Within r²SCAN, Y4GaSn (#15) is found to have a plasma frequency ωp of 1.67 eV, a Fermi-surface rms average of vF of 2.37 ×10⁵ m/s, a figure of merit ρ0λ of 49.2 ×10⁻¹⁶ Ω m², a minimum plasma energy ħω_p of 1.12 eV, a maximum plasma energy ħω_p of 2.37 eV and a product of resistivity and electron mean free path along the most favourable axis of 29.5 ×10⁻¹⁶ Ω m².

Ba2AgZrS5 (#36) was studied in r2SCAN+rVV10, where its plasma frequency ωp equals 1.42 eV, its Fermi-surface rms average of vF equals 2.50 ×10⁵ m/s, its figure of merit ρ0λ equals 63.3 ×10⁻¹⁶ Ω m², its minimum plasma energy ħω_p equals 0.32 eV, its maximum plasma energy ħω_p equals 2.08 eV and its product of resistivity and electron mean free path along the most favourable axis equals 31.1 ×10⁻¹⁶ Ω m².

Mg2Co5SnB2 (P4/mbm) was studied in r²SCAN, where its average QTAIM atomic volume of Mg equals 5.2 Å3, its average QTAIM atomic volume of Co equals 13.8 Å3, its average QTAIM atomic volume of Sn equals 17.6 Å3 and its average QTAIM atomic volume of B equals 8.7 Å3.

Within r2SCAN+rVV10, InCrSe3 (Pnma) is found to have an electron band mass of 2.50 m0.

Within r²SCAN, Mn4FeNi15 (#123) is found to have a mean Bader effective charge QB of Mn of 0.68 e, a mean Bader effective charge QB of Fe of 0.52 e and a mean Bader effective charge QB of Ni of -0.22 e.

Within r²SCAN, Y2ScPt2 (#127) is found to have a density of states at the Fermi level of 0.57 per eV per atom.

Within r2SCAN+rVV10, La10Bi3Te3 (P-62m) is found to have a Vzz at the Bi nucleus of 11.3 ×10²¹ V/m², an EFG asymmetry parameter η at the Bi site of 0.71, a Bi quadrupolar coupling constant CQ (absolute value) of 115 MHz, a highest pure quadrupole resonance frequency of bismuth of 18.3 MHz, a Vzz at the Te nucleus of 1.80 ×10²¹ V/m² and an EFG asymmetry parameter η at the Te site of 0.86.

Within r²SCAN, Y6CN2S2 (C2/m) is found to have a mean imaginary part of the interband dielectric function from 800 to 2500 nm of 12.

Within r2SCAN+U, Li4Fe3AlO8 (#166) is found to have a net magnetic moment μ of 0.00 Bohr magnetons per atom.

CaPtAl (#62) was studied in r²SCAN, where its modulus of rigidity equals 33.5 GPa, its modulus of elasticity equals 89.3 GPa, its Poisson ratio equals 0.33, its crystal density equals 7.29 g/cc, its hydrostatic bulk modulus equals 90.1 GPa and its universal elastic anisotropy index equals 0.55.

Within r2SCAN+rVV10, C14H32I4P2Se2 (#2) is found to have a second-order elastic constant C45 of -1.1 GPa, a second-order elastic constant C46 of 0.5 GPa and a second-order elastic constant C56 of -0.1 GPa.

Within r²SCAN, Mn3Pd4Ag (Pmmm) is found to have a Vzz at the Ag nucleus of -2.97 ×10²¹ V/m² and an EFG asymmetry parameter η at the Ag site of 0.91.

Within r2SCAN+rVV10, Te (#65) (remark: elastically unstable) is found to have a crystal density of 6.17 g/cc. Measurements on Te (rhombic) find a density of 6.24 g/cm³ (293 K).

Within r²SCAN, Y3Pd5Ga6 (#59) is found to have a cell volume per atom of 17.9 Å³/atom.

Within r2SCAN+U, BaYbFe4O7 (#4) is found to have a mean Bader effective charge QB of Ba of 1.58 e, a mean Bader effective charge QB of Yb of 2.10 e, a mean Bader effective charge QB of Fe of 1.47 e and a mean Bader effective charge QB of O of -1.36 e.

Within r2SCAN+U, SrCr2PaO8 (I-4m2) is found to have an ab-plane effective electron mass of 31 m0 and an electron effective mass along the c axis of 0.98 m0.